Simulation summary

Compound, Symmetry, System, Functional, Result
Ba2SrMgS4, Cmmm, -, WC, calculated smallest direct gap 2.013 eV
CsNaSe, P-6m2, -, GGA-PBEsol, electron effective mass m* 0.24 m_0
BaHfP2O8, C2/m, -, G0W0+BSE, Eb^exc of the direct-exciton ground state 1.557 eV; EX (lowest bright state) 6.824 eV; n at 589 nm including e–h interaction 1.680
Ga3Al2P4N, R3m, -, HSE, calculated smallest direct gap 0.328 eV; hole eff. mass (directional harmonic avg.) 0.286 m_0
M-fergusonite LuNbO4, -, [100] axis strained uniaxially by +0.8%, r²SCAN, distance from Lu to its farthest first-shell neighbor 2.369 Å; mean ε_trans -0.314 %
TaWGe2, Pm, -, GGA-PBEsol, electronic DOS in a window of about ±0.2 eV centered on the Fermi energy 0.522 states/eV per atom; average Fermi velocity 5.023 10⁵ m/s; VRH shear modulus G 56.90 GPa; polycrystalline Young's modulus (Hill) 155.0 GPa; isotropically averaged Drude plasma energy 5.166 eV; ρ × λ (directional average) 10.92 10⁻¹⁶ Ω m²
C2HgN2S2, C2/m, at 1.5 GPa, rVV10, lowest zone-center optical phonon frequency (negative if imaginary) 34.26 cm^-1
Ba2SrPbPt2O6, Cm, -, HSE, calculated band gap 1.9 eV